{"formula": "cubic cobalt monosilicide (CoSi)", "sg": "P213, cubic", "case": "helium interstitial defect, under 1 bar of He, if no compound forms", "xc": "r2SCAN+rVV10 on rescaled r2SCAN geometries", "remark": "not checked against measurements", "log10 of the equilibrium concentration of dissolved He in atoms per host atom at 100 °C": -88.8, "log10 of the equilibrium concentration of dissolved He in atoms per host atom at 400 °C": -51.9, "log10 of the equilibrium concentration of dissolved He in atoms per host atom at 800 °C": -34.8}
{"formula": "cubic platinum (Pt)", "sg": "Fm-3m, cubic", "case": "He trapped at a vacancy, vacancies in equilibrium, under 1 bar of He, if no compound forms", "xc": "RPBE on rescaled r2SCAN geometries", "remark": "not checked against measurements; run without spin, though r2SCAN would give the crystal moments", "log10 of the equilibrium concentration of dissolved He in atoms per host atom at 100 °C": -32.5, "log10 of the equilibrium concentration of dissolved He in atoms per host atom at 400 °C": -20.7, "log10 of the equilibrium concentration of dissolved He in atoms per host atom at 800 °C": -15.3}